Computed values

[r2SCAN+D3(BJ)] Ba3 Hf1 O9 Ti2 (P-3m1), Sb replacing Ti (Sb_Ti), 1 in every 6 substituted: ΔE_sub = 6.16 eV
[DFT-r2SCAN] TiTa2VC3 (R3m), N substituting for C (next to 3 Ta and 3 V), 1 in 12: ΔE_sub = -1.09 eV
[DFT-PBEsol] Ag1 Al4 Au3 La2 (C222), Pb replacing Al (Pb_Al) (site 2 of 3), 1 in every 12 substituted: ΔE_sub = 1.08 eV
[DFT-HSE06] Ca1 O4 Rh3 (Pm-3n), F replacing O (F_O), 1 in every 16 substituted: ΔE_sub = -0.86 eV
[DFT-PBEsol] 8H-ZnS (P63mc), Mo substituting for Zn (site 2 of 4), 1 in 24: ΔE_sub = 3.57 eV
[PET-MAD-S 1.6 (machine-learned potential)] Hf3 S5 Te1 (P3m1), I replacing S (I_S) (site 3 of 5), 1 in every 20 substituted (remark: doubtful: it includes the strain energy of another functional's geometry): ΔE_sub = 0.95 eV
[TM] A15 Mo3Ir, Cd replacing Mo (Cd_Mo), 1 in every 24 substituted (remark: doubtful: it includes the strain energy of another functional's geometry): ΔE_sub = 1.52 eV
[DFT-PBEsol] Ti3InN (R-3m), B substituting for N, 1 in 7: ΔE_sub = 2.52 eV
[DFT (LDA)] N4 Ta1 Ti2 Zr1 (P2/m), Pb replacing Zr (Pb_Zr), 1 in every 4 substituted (remark: doubtful: it includes the strain energy of another functional's geometry): ΔE_sub = 8.56 eV
[DFT-r2SCAN] Cu1 S2 Se3 Y6 (C2/m), P replacing S (P_S), 1 in every 8 substituted: ΔE_sub = 0.78 eV
[BEEF-vdW] gallium vanadate (Cmcm), Sn replacing Ga (Sn_Ga), 1 in every 6 substituted (remark: doubtful: it includes the strain energy of another functional's geometry): ΔE_sub = 1.48 eV
[PET-OMat-S (machine-learned potential)] Cu1 Rh2 (P-3m1), Zn replacing Cu (Zn_Cu), 1 in every 9 substituted: ΔE_sub = -0.69 eV
[DFT-HSE06] Bi2O2Te (I4/mmm), Sb substituting for Te, 1 in 5 (remark: doubtful: it includes the strain energy of another functional's geometry): ΔE_sub = 1.65 eV
[DFT-r2SCAN] L12 Ni3Sn (Pm-3m), Rh substituting for Sn, 1 in 8: ΔE_sub = 1.54 eV
[r2SCAN-L] C1 Ge1 Si2 (Pmm2), Sn replacing Si (Sn_Si) (site 6 of 6), 1 in every 24 substituted (remark: doubtful: it includes the strain energy of another functional's geometry): ΔE_sub = 1.38 eV
[DFT (LDA)] Ca5Zn3 (Fmmm), Ni substituting for Zn (8-fold site), 1 in 12 (remark: doubtful: it includes the strain energy of another functional's geometry): ΔE_sub = 0.82 eV